DFT results

1. NbVO5 (No. 31): LDA+U calculated band gap 1.97 eV
2. L12 FePd3, under 7.5 GPa: MS-PBEl density of states within about 0.2 eV of the Fermi level 0.697 states/eV per atom, mean Fermi velocity 3.799 10⁵ m/s, spin polarisation near the Fermi level -41.90 %, largest spin moment on one atom 3.411 μB [experiment: FePd3 (Cu3Au type, Pm-3m) at ambient pressure: ordered moment 2.86 μB (for Fe)]